Computed values

Mn2CoGa (F-43m) / DFT-PBEsol (remark: doubtful) / density of states within about 0.4 eV of the Fermi level: 0.524 states/eV per atom / spin polarisation near the Fermi level: 56.02 % / largest spin moment on one atom: 2.584 μB
AlB2-type MnB2 (P6/mmm), Cu substituting for Mn, 1 in 8 / DFT-r2SCAN / density of states within about 0.4 eV of the Fermi level: 0.193 states/eV per atom / spin polarisation near the Fermi level: 30.84 % / net spin moment of the cell: 4.29 μB / largest spin moment on one atom: 3.249 μB
orthorhombic SrCuO2 / HSE03 (remark: doubtful: the k-points may have missed a band edge, or a crossing of bands) / density of states within about 0.4 eV of the Fermi level: 0.134 states/eV per atom
ZrRhAu (I4mm) / HSE03 / density of states within about 0.4 eV of the Fermi level: 0.452 states/eV per atom